Simulation summary

Compound, Space group, System, Theory, Remark, Result
Rh interstitial in a-Al2SiO5, -, "+2 charge state, Fermi level at the middle of the gap, averaged over supercells using the most stable site in each", PBEsol on r²SCAN geometries, not checked against measurements; a learned potential made the glass, dissolution energy relative to bulk Rh 4.12 eV; solution energy referenced to the isolated Rh atom -2.55 eV
orthorhombic ZrSi2, "Cmcm, #63", "Ta_Si defect, lowest-energy inequivalent site", optB86b-vdW on r²SCAN geometries, not checked against measurements, "defect formation energy of dissolved Ta, chemical potentials fixed by bulk Ta and bulk Si 1.71 eV"
IrO2, P42/mnm, "C trapped at a vacancy of O, C next to 3 Ir and 1 O, including the vacancy's formation, C taken from CH4 with release of H2, removed O referred to the pure element", r²SCAN, not checked against measurements, solution energy without ZPE correction 4.30 eV; ZPE-corrected solution energy 3.77 eV
tetragonal TaTiN2, "I4_1/amd, #141", "In_i defect, ordered phase of the alloy", RPBE on r²SCAN geometries, not checked against measurements; it pushes an atom of Ti off its site, "dissolution energy of In, referenced to bulk In 12.20 eV"
Nb interstitial in a-Ru46W28N26, -, "geometry-optimized from the largest cavities, site average", r²SCAN, "not checked against measurements; a learned potential made the glass; the glass settled further at some sites; an estimate, as the glass settled further at some sites", dissolution energy relative to bulk Nb -0.83 eV
trigonal W2C, "P-31m, #162", "Cd_C defect, lowest-energy inequivalent site", PBEsol on r²SCAN geometries, not checked against measurements, dissolution energy of Cd with bulk Cd and diamond as reference states 7.22 eV
cubic TiCo, "Pm-3m, #221", "C_i defect, C incorporated from CH4 with loss of H2, at its preferred site coordinated to 2 Co and 4 Ti", r²SCAN, "not checked against measurements; run without spin, though r2SCAN and PBEsol would make the crystal ferromagnetic", solution energy without ZPE correction 0.13 eV; ZPE-corrected solution energy -0.42 eV
cubic Mo3Si, "Pm-3n, #223", Hf_Mo defect, RPBE on r²SCAN geometries, not checked against measurements, "defect formation energy of dissolved Hf, chemical potentials fixed by bulk Hf and bulk Mo 0.00 eV"
hexagonal TiB2, "P6/mmm, #191", "Ge_Ti defect, chemical potentials bounded by the elemental phases or spontaneous vacancy formation, competing compounds not considered", r²SCAN, not checked against measurements; may not be converged with the cell's size, "solution energy of Ge under Ti-rich conditions, relative to bulk Ge 7.58 eV; solution energy of Ge under B-rich conditions, relative to bulk Ge 4.22 eV"
Ir interstitial in a-Na2Si2O5, -, "+3 charge state, Fermi level at the middle of the gap, averaged over supercells using the most stable site in each", HSE06 on r²SCAN geometries, not checked against measurements; a learned potential made the glass, solution energy referenced to the isolated Ir atom -2.37 eV
orthorhombic MoN, "Pnma, #62", Ta_i defect, optB86b-vdW on r²SCAN geometries, "not checked against measurements; the perfect host can distort, which makes this less sure; it pushes an atom of Mo off its site", "dissolution energy of Ta, referenced to bulk Ta 6.96 eV"
cubic W, "Pm-3n, #223", "Cl–vacancy complex, ground-state W vacancy site, 8 W around Cl, vacancy formation counted, Cl reference gas-phase Cl2", r²SCAN, not checked against measurements, solution energy without ZPE correction 4.56 eV; ZPE-corrected solution energy 4.58 eV
hexagonal Zr, "P6_3/mmc, #194", "B_i defect, minimum-energy position, 6 Zr around B, α-B (rhombohedral) as the B source", PBEsol on rescaled r²SCAN geometries, the same calculation in r2SCAN missed its lab check on heats of solution, solution energy without ZPE correction -0.45 eV
Ru2Al3, I4/mmm, Pd on Ru's site, PBEsol on r²SCAN geometries, not checked against measurements, "defect formation energy of dissolved Pd, chemical potentials fixed by bulk Pd and bulk Ru -0.50 eV"
Ta interstitial in a-InGaZnO4, -, "+5 charge state, Fermi level at the middle of the gap, averaged over supercells using the most stable site in each", DD-PBE0 on r²SCAN geometries, not checked against measurements; a learned potential made the glass, solution energy referenced to the isolated Ta atom -17.53 eV
Ta2C, P-3m1, "interstitial Cl, most stable site, Cl takes a site of C and pushes that atom out, Cl next to 6 Ta, host C displaced off the lattice sites, Cl taken from HCl with release of H2", r²SCAN, "not checked against measurements; the lowest interstitial has a host atom off its site, which may take a high barrier to reach; in the undisturbed crystal it would dissolve less, bind to vacancies more strongly and perhaps move faster", solution energy without ZPE correction 5.65 eV; ZPE-corrected solution energy 5.68 eV
ZrSiO4 in the amorphous state, -, "one triplet O2 molecule, energetically preferred site in one glass model, centered 2.43 Å from the nearest atom of the unperturbed network, closest approach O–O at 2.44 Å", r²SCAN on r²SCAN+rVV10 geometries, not checked against measurements; a learned potential made the glass; the search can miss sites where the gas takes an electron or reacts, E(host + dissolved gas) − E(host) − E(free gas) 0.45 eV
La interstitial in a-Y2Si2O7, -, "+3 charge state, Fermi level at the middle of the gap, averaged over supercells using the most stable site in each", PBEsol on r²SCAN geometries, not checked against measurements; a learned potential made the glass, dissolution energy relative to bulk La -4.01 eV; solution energy referenced to the isolated La atom -8.75 eV
hexagonal WC, "P-6m2, #187", "Sc_W defect, chemical potentials bounded by the elemental phases or spontaneous vacancy formation, competing compounds not considered", r²SCAN, not checked against measurements; may not be converged with the cell's size, "solution energy of Sc under W-rich conditions, relative to bulk Sc 1.74 eV; solution energy of Sc under C-rich conditions, relative to bulk Sc 1.28 eV"
cubic Ni3Si, "Pm-3m, #221", "Ge_Si defect, chemical potentials bounded by the elemental phases or spontaneous vacancy formation, competing compounds not considered", RPBE on r²SCAN geometries, not checked against measurements, "solution energy of Ge under Ni-rich conditions, relative to bulk Ge -1.00 eV; solution energy of Ge under Si-rich conditions, relative to bulk Ge 0.70 eV"
Ta5N6, P63/mcm, "interstitial C, most stable site, C takes a site of N and pushes that atom out, C next to 1 N, host N displaced off the lattice sites, C taken from diamond", r²SCAN, "not checked against measurements; the real crystal is probably full of vacancies, unlike this ideal one", solution energy without ZPE correction 3.79 eV
extra La atom in amorphous SiOₓ with x = 1.75, -, "in the 0 charge state, mean over the most stable site of each cell", r²SCAN, not checked against measurements; the glass is a bond-switching model, dissolution energy relative to bulk La 0.28 eV; solution energy referenced to the isolated La atom -3.65 eV
tetragonal MoSi2, "I4/mmm, #139", "S_i defect, ground-state configuration, 3 Si and 3 Mo around S, matrix Si forced out of lattice positions, S supplied by H2S with loss of H2", r²SCAN, not checked against measurements, solution energy without ZPE correction 6.71 eV; ZPE-corrected solution energy 6.65 eV
extra Sc atom in amorphous hydrogenated SiC (SiC:H) containing 42% H, -, "+1 charge state, Fermi level at the middle of the gap, averaged over supercells using the most stable site in each", HSE06 on r²SCAN geometries, not checked against measurements; the glass is a bond-switching model; the glass settled further in some cells, solution energy referenced to the isolated Sc atom -3.09 eV